Calculations on Cd2ZnHg5S2Te6 (Cm) with TPSSh (remark: doubtful: it includes the strain energy of another functional's geometry) yield an energy of mixing ΔE_mix (reference states: CdHg3STe3 and CdZn3STe3, both in space group Pmm2) of 2.091 meV/atom.
With HSE06, we obtain for Cd2Zn3Hg3S2Te6 (C2) (remark: doubtful: it includes the strain energy of another functional's geometry) an energy of mixing ΔE_mix (reference states: CdHg3STe3 and CdZn3STe3, both in space group Pmm2) of 0.341 meV/atom.